First-principles data

| Compound | Symmetry | Case | Theory | Result |
|---|---|---|---|---|
| tetragonal BeAuVO₄ (beryllium gold vanadium oxide) | I4̄ | - | DFT-LDA | V/N 12.2 Å³ per atom |
| Zr4Ta4HgAu3 | I4mm | - | MACE-MPA-0 (machine-learned potential) | V/N 19.7 Å³ per atom |
| monoclinic Mg₄S₂SeTe | Pm | - | r²SCAN | average electron effective mass 0.25 m_e |
| orthorhombic Ta-V-Ga compound TaVGa | Imma | biaxially strained by -1% in the (100) plane | GGA-PBEsol | lowest zone-center optical phonon frequency (negative if imaginary) 115.4 cm^-1 |
| Sc2InAlN4 | Pm | +1.5% biaxial strain in the (010) plane, other dimensions held | MN15 | calculated smallest direct gap 4.435 eV |
| orthorhombic MgSn₂As₂ (magnesium tin arsenide) | Cmc2₁ | - | GGA-PBEsol | V/N 24.1 Å³ per atom |
| tetragonal Al-Sc-Ru compound AlSc₃Ru₂ | P4/mmm | - | r²SCAN | V/N 17.4 Å³ per atom |
| tetragonal Zn₂GeSiP₄ | I4̄ | - | SevenNet-l3i5 (machine-learned potential) | single-crystal elastic constant C44 42.31 GPa; Voigt-Reuss-Hill Poisson ratio ν_VRH 0.302; polycrystalline P-wave velocity 5.622 km/s; transverse wave speed c_T in a polycrystalline solid 2.996 km/s; Debye temperature from elastic constants 367.3 K |